Simulation summary

crystal & space group & case & method & remark & result \\
\hline
4H-carborundum & - & substitutional Ir on the Si site (Ir(Si)), 4H polytype, Si(h) site, q = +1, no phonon-carrier scattering, directionally averaged & r2SCAN + T-matrix and Boltzmann transport & this method missed its lab check on dopants that give free carriers; the defect's scattering is probably a little low & κ_ph (T = 300 K, n_def = 1 × 10¹⁷ cm⁻³) 422 W/(m K); phonon thermal conductivity at room temperature and a defect density of 1 × 10¹⁸ cm⁻³ 390 W/(m K); lattice thermal conductivity at room temperature for a defect concentration of 1 × 10¹⁹ cm⁻³ 297 W/(m K); lattice thermal conductivity at room temperature for a defect concentration of 1 × 10²⁰ cm⁻³ 139 W/(m K) \\
elementary step SiF3I* → SiF2I* + F* on the Si-terminated (011) surface of IrSi (axes b < a < c) & - & - & harmonic transition-state theory on rev-vdW-DF2 & this method missed its lab check on barriers; the path may rise further; only an estimate, as no saddle converged; further bonds break past the saddle & decadic logarithm of the forward rate coefficient in s⁻¹ at 200 °C 7.1; decadic logarithm of the forward rate coefficient in s⁻¹ at 300 °C 8.0; decadic logarithm of the forward rate coefficient in s⁻¹ at 400 °C 8.6; log10 k_b (s⁻¹ per site, unit coverages) at 300 °C -5.5; log10 of the reactive sticking coefficient at 300 °C -4.9 \\
amorphous AlF3 & - & reaction AlH* + F* + SiH4(g) → AlH2* + SiH3F(g) at a top Al atom (originally bonded to 5 F), 1.39 nm² cell & ωB97M-V//r2SCAN+rVV10 & not checked against measurements; a state may be metastable; one site of one small amorphous model & reaction energy of the ligand uptake step 1.10 eV \\
β-trisilicon tetranitride & P63/m & substitutional C on the Si site (C(Si)), charge +1, spin 1/2, about Cs symmetry, nucleus: Si with 4 N at 1.73 to 1.75 Å, 3.34 Å from the atom with the most spin, mean of 2 alike & HSE06 & the isotropic part lacks core polarization & ²⁹Si HFC A_xx (principal value of smallest magnitude) 1.52 MHz; intermediate-magnitude principal value of the ²⁹Si hyperfine tensor 3.04 MHz; largest-magnitude principal value of the ²⁹Si hyperfine tensor 3.12 MHz \\